Calculations on the etch step HCl(g) → Cl (on 2 Zr) + H (on 1 O) (HCl splitting its H-Cl bond, starting over Zr and O) on bare m-ZrO2(001) (1.07 nm² cell) with r²SCAN+rVV10 (remark: the surface is metastable, as it has a lower form) yield a ΔZPE of reaction, from isolated reactants to product of 0.15 eV. Calculations on the etch step (*Ge)GeCl3 + Cl2(g) → *GeCl + GeCl4(g) (Cl2 breaking the last Ge-Ge back bond; once the site has reacted with 2 Cl2) on (2×1)-reconstructed Ge(100) carrying one Cl on every dimer atom (1.28 nm² cell) with r²SCAN+rVV10 (remark: includes the strain of a crowded layer) yield a zero-point vibrational energy correction to the overall reaction energy, separated reactants to separated products of 0.03 eV. Calculations on the reaction H* + H* → H2(g) (recombinative desorption) at neighbouring atoms of two dimers in one row (Si-H and C-H) on otherwise clean silicon (001)-(2×1) surface (2.36 nm² cell) with r²SCAN+rVV10 (remark: a state with two lone dangling bonds may have a lower, spin-polarized form) yield a zero-point vibrational contribution to the energy of reaction to the separated products of -0.23 eV. With r²SCAN+rVV10, we obtain for the reaction N-H* + CoCp2 → N-Co(C5H5)* + CpH (first ligand exchange) on β-Si3N4(0001) with 6.0 surface NH2 and 6.0 surface NH species per square nanometre (1.50 nm² cell) (remark: its electronic state is in doubt) a zero-point vibrational energy (ZPVE) correction to the reaction energy between separated reactants and separated products of -0.06 eV. With r²SCAN+rVV10, we obtain for the etch step *InF + HCl(g) → *InF-Cl + H (on 1 O) (HCl splitting its H-Cl bond) on fluorinated bixbyite In2O3(111), with 3.4 bridging F per nm² (at a site with one In that starts bonded to O at 2.15, O at 2.16, O at 2.20, O at 2.25, O at 2.27 and F at 2.28 Å, 1.78 nm² cell) (remark: other bonds change too; the product isn't quite the equation's) a ΔZPE of reaction, from isolated reactants to product of 0.15 eV. Calculations on the etch step *NbF2 + *F → NbF3(g) (the Nb is an adatom, and takes F from the terrace) on Nb(110) whose terrace holds 3.3 F atoms per nm² (1.23 nm² cell) with r²SCAN+rVV10 (remark: the open-shell product is less sure) yield a ΔZPE for the step to the separated products of -0.07 eV. Calculations on the etch step *AuF2 + *F → AuF3(g) (the Au is an adatom, and takes F from the terrace) on Au(111) whose terrace holds 7.7 F atoms per nm² (1.16 nm² cell) with r²SCAN+rVV10 yield a ΔZPE for the step to the separated products of -0.01 eV. With r²SCAN+rVV10, we obtain for the reaction NH2* + H2O2 → OOH* + NH3 (surface group's replacement) on amorphous Si2N2O with 1.7 NH2, 3.4 OH and 3.4 NH per nm² (1.18 nm² cell) (remark: its edge-sharing tetrahedra may be unusually reactive; one patch of a glass that a learned potential made) a zero-point vibrational energy (ZPVE) correction to the reaction energy between separated reactants and separated products of -0.02 eV. Calculations on the reaction Y-O + HF → Y-F + H-O of one molecule with one Y-O bond in Y2O3 glass (at one 3.91 Å bond picked for a low transition state, with the attacked Y bonded to 5 O, and the leaving O to 3 Y at angles of 81°, 89° and 136° to the bond) with r²SCAN+rVV10 (remark: a learned potential made the glass; other bonds change too; the molecule falls apart with no barrier; the attacked bond doesn't fully break; counted from a lower form of the glass) yield a zero-point vibrational energy correction to the reaction energy (isolated molecule and bare glass as reactants) of 0.10 eV. Calculations on the reaction Si-O + NH3 → Si-NH2 + H-O of one molecule with one Si-O bond in Si22C22O33H66 supercell representing low-k OSG (SiCOH) with one terminal methyl per Si (at one 1.63 Å bond picked for a low transition state, with the attacked Si bonded to 3 O and 1 C, and the leaving O to 2 Si at an angle of 140° to the bond) with r²SCAN+rVV10 (remark: the glass is a bond-switching model) yield a zero-point vibrational energy correction to the reaction energy (isolated molecule and bare glass as reactants) of 0.08 eV. With r²SCAN+rVV10, we obtain for the etch step (*Ge)2(*SiBr)GeBr → (*Ge)2GeBr2 + *Si (Br moving from its neighbour; once the site has reacted with 1 Br2) on bare Si0.5Ge0.5(100), with buckled dimers (p(2×2)) (1.22 nm² cell) (remark: one random arrangement of the alloy; other bonds change too; the product isn't quite the equation's) a zero-point correction to the reaction energy of -0.02 eV. Calculations on the reaction B-C + HF → B-F + H-C of one molecule with one B-C bond in SiBCN (amorphous, 8 at% H, model formula Si28B24N54C8H10) (at one 1.64 Å bond picked for a low product, with the attacked B bonded to 1 N and 2 C, and the leaving C to 2 B and 2 Si at angles of 91°, 117° and 121° to the bond) with r²SCAN+rVV10 (remark: the glass is a bond-switching model; this glass's gap and easiest reactions may be those of defects; the molecule splits at another bond first) yield a zero-point vibrational energy correction to the reaction energy (isolated molecule and bare glass as reactants) of 0.14 eV. With r²SCAN+rVV10, we obtain for the ligand transfer Cl* + Zn(C2H5)2 → C2H5* + ZnCl(C2H5), which hands C2H5 to a top Co atom (originally bonded to 5 Cl) on (10-14) CoCl2 (1.49 nm² cell) (remark: its electronic state is in doubt) a zero-point vibrational energy correction to the overall reaction energy, separated reactants to separated products of 0.00 eV. With r²SCAN+rVV10, we obtain for the etch step (*Si)2(*SiF)SiF + H(g) → (*Si)2SiHF + *SiF• (H• breaking the Si-Si dimer bond) on Si(100)-(2×1), with one F on each dimer atom (1.18 nm² cell) a ΔZPE of reaction (separated reactants → product) of 0.20 eV. With r²SCAN+rVV10, we obtain for the reaction Si-O + H2O → Si-OH + H-O of one molecule with one Si-O bond in amorphous Zn2SiO4 (at one 1.62 Å bond picked as typical, with the attacked Si bonded to 4 O, and the leaving O to 1 Si and 2 Zn at angles of 120° and 141° to the bond) (remark: a learned potential made the glass; other bonds change too; the attacked bond doesn't fully break) a zero-point vibrational energy correction to the reaction energy (isolated molecule and bare glass as reactants) of 0.09 eV. With r²SCAN+rVV10, we obtain for the etch step Cl2(g) → 2 Cl (each on 3 Co) (Cl2 breaking its Cl-Cl bond) on Co(0001) at zero adsorbate coverage (0.84 nm² cell) a ΔZPE of reaction (separated reactants → product) of 0.03 eV.